DFT results

With r2SCAN, we obtain for Ba3CrS5 (P6_3/mcm) a cell volume per atom of 25.0 Å^3/atom.
With r2SCAN+rVV10, we obtain for BiMoS3 (P1) a net magnetic moment μ of 0.00 Bohr magnetons per atom.
With r2SCANh, we obtain for Ca2AlVO6 (Cc) a formation enthalpy of -3.12 eV per atom.
Calculations on YCoGaTe5 (P1) with r2SCAN+rVV10 yield a cell volume per atom of 30.2 Å^3/atom.
With HSE06, we obtain for Mg2CdSeS2 (Cmc21) a computed direct band gap of 3.44 eV.
Calculations on a Mn4Co(20-25) slab (R-3m) with r2SCAN yield a γ_surf of 1.82 J m-2.
Calculations on NiCoMnMo4B7N7SeS7Br3Cl3 (P-3) with r2SCAN+rVV10 yield a formation enthalpy of -1.14 eV per atom.
With r2SCAN, we obtain for RhTi4N3 (R-3m) a cell volume per atom of 10.9 Å^3/atom.
Calculations on the (0001) surface of Mn3FeTe6 (P-31c) with r2SCAN yield a work function φ of 4.52 eV.
With r2SCAN, we obtain for LaRhSb (Pnma) a formation enthalpy of -1.10 eV per atom.
Calculations on Al2VO4 (R-3m) with r2SCAN yield a bulk modulus of 79 GPa.
Calculations on the (20-21) surface of ZrO2 (P63/mmc) with r2SCAN yield a γ_surf of 0.43 J m-2. Experiment gives ZrO2 (phase not stated) a mean surface energy of 0.6 J/m².
Calculations on TiGeMoO6 (P-421m) with r2SCAN+U yield a formation enthalpy of -2.40 eV per atom.
Calculations on SrGe2VO6 (Pbcn) with r2SCAN+U yield a theoretical density of 4.96 g/cm^3 and an energy relative to the most stable decomposition products of 52 meV per atom.
With r2SCAN, we obtain for a CoCuGa3(01-11) slab (P3m1) (non-spin-polarized) a γ_surf of 1.32 J m-2.
Calculations on the (0 0 1) face of CrAs (chromium arsenide) (P4/nmm) with r2SCAN yield a γ_surf of 0.77 J m-2.
Calculations on C15 CaNi2 (Fd-3m) with r2SCAN yield a formation enthalpy of -0.12 eV per atom.
Calculations on Fe4Be23B4 (R-3m) with r2SCAN yield a theoretical density of 3.36 g/cm^3, an energy relative to the most stable decomposition products of 32 meV per atom, an E_coh per atom of 4.30 eV per atom and a Fermi-level density of states of 0.19 per eV per atom.
Calculations on Th2GaSi3 (Imm2) with r2SCAN yield a bulk modulus of 107 GPa.
With r2SCAN, we obtain for InAlO3 (P6_3/mmc) a bulk modulus of elasticity of 208 GPa, a shear modulus G of 99 GPa and an E of 256 GPa.
Calculations on VCu (Cmme) with r2SCAN yield a cell volume per atom of 12.3 Å^3/atom.
Calculations on YTi2N2 (Immm) with r2SCAN yield a computed E_gap of 0.00 eV.
With r2SCAN, we obtain for Zr2SiN4 (Fddd) a cell volume per atom of 11.9 Å^3/atom.
With r2SCAN+DMFT at 600 K with a fixed double counting, paramagnetic, we obtain for CoBe4Ga (F-43m) (double counting: fixed, bands: r2scan, kelvin: 600) a computed paramagnetic-phase band gap from dynamical mean-field theory of 0.0 eV, a mass renormalisation factor within DMFT of 1.25, a DMFT Sommerfeld coefficient per mole of formula units of 3.4 mJ/(mol K²), a largest long-lived local moment of the paramagnet along a single axis from dynamical mean-field theory of 0.08 μB and a largest equal-time local moment ⟨m_z²⟩^(1/2) from dynamical mean-field theory (DMFT) of 1.29 μB.